First-principles data

ScAu8Ga2 (space group P-1) by DFT (PBEsol) -> computed band gap Eg 0.00 eV